rhombohedral Be2CdSe4Zn in R3m
functional: DFT-r2SCAN
E_form: -0.8 eV/atom